DFT results

phonons alone in PBEsol, at 300 K gives YCd2 [P6/mmm] an electron mean free path at 300 K of 5.3 nm.
phonons alone in PBEsol, at 300 K gives BaCuP [P63/mmc] an electron mean free path at 300 K of 12.1 nm.
phonons alone in PBEsol, at 300 K predicts that Lu2SnI2 [P-3m1] has an electron mean free path at 300 K of 9.5 nm.
phonons alone in PBEsol, at 300 K gives YGa2Si2 [P-3m1] an electron mean free path at 300 K of 12.9 nm.
phonons alone in PBEsol, at 300 K predicts that Au3Cd [Pm-3m] has an electron mean free path at 300 K of 15.9 nm.
phonons alone in PBEsol, at 300 K predicts that MgPd2Sn2 [P-3m1] has an electron mean free path at 300 K of 18.9 nm.
phonons alone in PBEsol, at 300 K gives NbPtAu [Imm2] an electron mean free path at 300 K of 6.2 nm.
phonons alone in PBEsol, at 300 K gives LiPd2Al [I4/mmm] an electron mean free path at 300 K of 30.6 nm.